{"formula": "the Σ99 (771)[1-10] symmetric tilt grain boundary in fcc Cu", "case": "pulled along its normal at 0 K with the lateral lattice held, 66-site bicrystal 2.5 Å across at its narrowest with boundaries 12 Å apart, 450 eV cutoff, strain counted from the clean bicrystal's length, tension positive", "xc": "DFT-r2SCAN", "remark": "a lower structure of the boundary exists", "stress along the loading direction at 0% strain [GPa]": 0.4, "stress along the loading direction at 3% strain [GPa]": 5.9, "stress along the loading direction at 6% strain [GPa]": 9.7}
{"formula": "interstitial B at the Σ5 (210)[001] symmetric tilt grain boundary in CsCl-type NiAl", "case": "B at one atom per 0.37 nm² of GB, loading along the GB normal at 0 K, no Poisson relaxation, 88-site bicrystal cell, narrowest dimension 5.7 Å, GB separation 14 Å, strain from clean bicrystal length L0, σ > 0 in tension", "xc": "DFT-r2SCAN", "remark": "not fully relaxed", "stress along the loading direction at 15% strain [GPa]": 12.6, "stress along the loading direction at 18% strain [GPa]": 11.8, "stress along the loading direction at 21% strain [GPa]": 12.5}
{"formula": "Th substituting for Ir at the Σ5 (310)[001] symmetric tilt grain boundary in fcc Ir", "case": "one Th atom per 0.23 nm² of boundary, pulled along its normal at 0 K with the lateral lattice held, 44-site bicrystal 3.9 Å across at its narrowest with boundaries 14 Å apart, strain counted from the clean bicrystal's length, tension positive", "xc": "DFT-r2SCAN", "stress along the loading direction at 0% strain [GPa]": -13.0, "stress along the loading direction at 3% strain [GPa]": 3.1, "stress along the loading direction at 6% strain [GPa]": 15.0, "stress along the loading direction at 9% strain [GPa]": 22.3, "stress along the loading direction at 12% strain [GPa]": 23.7, "stress along the loading direction at 12.75% strain [GPa]": 24.1}